Formula	Symmetry	Case	Theory	Remark	Result	experiment
WPt<sub>2</sub>Ni	I4/mmm, No. 139	(1 0 0) facet, 7.6 Å slab	HSE06 hybrid DFT	-	mean density of states in a window of roughly ±0.2 eV centred on E<sub>F</sub> 0.395 states/eV per atom	-
SrLa<sub>2</sub>Mg<sub>3</sub>Pd<sub>6</sub>Hg<sub>3</sub>	F222, No. 22	-	mBEEF	-	calculated electronic band gap 0.00 eV	-
InSbSeTe<sub>2</sub>	-	ultrathin sheet	PBEsol+D3	doubtful	electron affinity χ 4.74 eV	-
ramsdellite TiO<sub>2</sub>	-	(1 0 0) facet, 9.4 Å slab	r2SCAN meta-GGA	-	electron affinity χ 5.08 eV	TiO2 (rutile, P42/mnm): electron affinity 3.9 eV (approximate)
Cd<sub>2</sub>Al<sub>7</sub>GeAs<sub>8</sub>S<sub>2</sub>	Pm, No. 6	dopants on nearby sites	TM	doubtful: it includes the strain energy of another functional's geometry	pair interaction energy (negative = attractive) -0.167 eV	-
CaRuRhAs<sub>2</sub>	I-4m2, No. 119	(1 0 0) facet, 4.1 Å slab	DFT (PBEsol)	-	calculated electronic band gap 0.00 eV	-
Nb3Cu2	I4/mmm	(110) surface, 9.2 Å film	MVS	-	vacuum work function 4.67 eV	-
Ag8Ga	I4/mmm	(100) surface, 8.5 Å film	r2SCAN meta-GGA	-	mean nearest-neighbour (NN) spacing 2.803 Å; slab thickness between the outermost nuclei 7.014 Å; shortest interatomic distance d<sub>min</sub> 2.758 Å	-
Li3PS4	Pmn21	N substituting for S (site 2 of 3), 1 in 16	r2SCAN+D3(BJ)-ATM	-	net spin magnetisation per cell 1 μB; maximum local spin moment 0.458 μB	-
FeIr<sub>3</sub>	Pm-3m, No. 221	Ru-for-Fe substitution (Ru<sub>Fe</sub>), 1 in every 8 substituted	r2SCAN meta-GGA	-	cell parameter a 3.815 Å; mean distance between the dopant and its 12 nearest neighbours 2.689 Å; volumetric strain based on volume per atom 0.315 %	-
B<sub>2</sub>CS	I-42d, No. 122	(1 1 0) facet, 10.2 Å slab	HSEsol	-	ionization potential (IP) 5.69 eV	-
Al5P2Sb3	Imm2	neutral H interstitial, 30-atom cell, from the pure elements	DFT-LDA	doubtful: it includes the strain energy of another functional's geometry	formation energy 1.04 eV	-
LaIr2SnSb	P4/nmm	(100) surface, 6.6 Å film	r2SCAN meta-GGA	-	mean density of states in a window of roughly ±0.2 eV centred on E<sub>F</sub> 0.717 states/eV per atom	-
Tl<sub>2</sub>InTiCl<sub>6</sub>	R-3, No. 148	S-for-Cl substitution (S<sub>Cl</sub>), 1 in every 18 substituted	PBEsol+DMFT	-	largest long-lived d-shell local moment in the paramagnetic state 0.998 μB; highest instantaneous on-site magnetic moment of the d electrons 1.408 μB	-
ZrTiGe<sub>2</sub>O<sub>8</sub>	Cm, No. 8	-	LC-ωPBE	-	calculated width of the largest electronic gap close to E<sub>F</sub> 10.29 eV; calculated HOMO-LUMO energy gap ΔE<sub>HL</sub> 10.29 eV	-
BaCuBi	P6<sub>3</sub>/mmc, No. 194	Ge-for-Bi substitution (Ge<sub>Bi</sub>), 1 in every 8 substituted	HSE06 hybrid DFT	-	ΔE<sub>sub</sub> 1.10 eV	-
SnZnSeTe	-	ultrathin sheet	r2SCAN meta-GGA	-	cell parameter a 4.095 Å; thickness t measured between outermost atomic centres 5.032 Å	-
FeSeO<sub>4</sub>	Pmn2<sub>1</sub>, No. 31	(1 0 0) facet, 11.9 Å slab	DFT (PBEsol)	not the ground state	surface energy per unit area 0.40 J m-2	-
Mg<sub>2</sub>Pt<sub>6</sub>B	Fm-3m, No. 225	Ag-for-Mg substitution (Ag<sub>Mg</sub>), 1 in every 8 substituted	HSE06 hybrid DFT	-	ΔE<sub>sub</sub> 2.84 eV	-
Sr<sub>3</sub>Ca<sub>2</sub>Al<sub>5</sub>Sn	P-6m2, No. 187	-	HSE06 hybrid DFT	doubtful: it includes the strain energy of another functional's geometry	enthalpy of formation -0.37 eV/atom	-
BaMg<sub>5</sub>Ga<sub>2</sub>	Immm, No. 71	(1 0 0) facet, 11.2 Å slab	r2SCAN meta-GGA	-	surface energy per unit area 0.84 J m-2	-
Ta<sub>3</sub>W<sub>2</sub>Mo	P2/m, No. 10	(1 0 0) facet, 11.2 Å slab	MACE-MPA-0 (machine-learned potential)	-	surface energy per unit area 3.48 J m-2	-
RbZnP	P63/mmc	-	DFT (PBEsol)	-	electron effective mass m* 0.14 m_0	-
MAX-phase Ti<sub>2</sub>GaC	-	(11-20) facet, 4.6 Å slab	AM05	doubtful: it includes the strain energy of another functional's geometry	surface energy per unit area 2.64 J m-2	-
Sc<sub>2</sub>GeSe<sub>4</sub>	I4<sub>1</sub>/amd, No. 141	Bi-for-Ge substitution (Bi<sub>Ge</sub>), 1 in every 4 substituted	DFT-LDA	-	ΔE<sub>sub</sub> 0.75 eV	-
RuPt<sub>2</sub>Ni<sub>2</sub>Al<sub>5</sub>	P4mm, No. 99	-	HSEsol+SOC	-	mean density of states in a window of roughly ±0.2 eV centred on E<sub>F</sub> 0.265 states/eV per atom	-
Hf2ZrSe6	C2/m	sheet, 2 layers	DFT-LDA	-	ionization potential (IP) 5.74 eV	-
Pd<sub>2</sub>AuIn	P4/mmm, No. 123	Cd-for-Au substitution (Cd<sub>Au</sub>), 1 in every 8 substituted	PET-OMat-S (machine-learned potential)	-	ΔE<sub>sub</sub> 0.01 eV	-
SbSe<sub>2</sub>	C2/m, No. 12	ultrathin sheet, 1L nanosheet	rVV10	-	electron affinity χ 4.23 eV	-
Mn2Zn5Ga	Pbam	In substituting for Ga, 1 in 4	DFT (PBEsol)	-	mean density of states in a window of roughly ±0.4 eV centred on E<sub>F</sub> 0.465 states/eV per atom; spin polarisation in the vicinity of the Fermi level -12.12 %; net spin magnetisation per cell 20.18 μB; maximum local spin moment 2.766 μB	-
Pb3SSeTe	P3m1	neutral vacancy on the tellurium sublattice (V_Te) (site 1 of 2), supercell of 36 atoms	HSE06 hybrid DFT	-	calculated width of the largest electronic gap close to E<sub>F</sub> 0.673 eV; calculated HOMO-LUMO energy gap ΔE<sub>HL</sub> 0.673 eV	-
Ba3MgY3Se8	R-3m	neutral Se interstitial, 30-atom cell	DFT (PBEsol)	-	mean density of states in a window of roughly ±0.4 eV centred on E<sub>F</sub> 0.227 states/eV per atom	-